Within r²SCAN, O vacancy in the vicinity of the a-In₃GaZn₂O₈/a-HfO₂ interface (layer: amorphous In₃GaZn₂O₈, distance from interface 2: 5.5 Å, bonded atoms: 1 Ga + 1 In + 1 Zn) (remark: one site in one model; one charge is only metastable; the glass itself may hold the carrier; the same calculation in HSE06 missed its lab check) is found to have an E(+1/0) − EV, with EV of amorphous In₃GaZn₂O₈ of 1.41 eV.
Within HSE, O vacancy in the vicinity of the a-In₃GaZn₂O₈/a-Al₂O₃ interface (layer: amorphous In₃GaZn₂O₈, distance from interface 2: 2.8 Å, bonded atoms: 1 Ga + 1 In + 1 Zn) (remark: one site in one model; a metastable level; the glass itself may hold the carrier; includes a wider rearrangement of the stack; not converged with the cell's size; this method missed its lab check) is found to have an E(+1/0) − EV, with EV of amorphous In₃GaZn₂O₈ of 2.14 eV, a trap level (+1/0) below EC of a-In₃GaZn₂O₈ of 0.12 eV, an E(+1/0) − EV, with EV of amorphous Al₂O₃ of 2.63 eV and a trap level (+1/0) below EC of a-Al₂O₃ of 2.80 eV.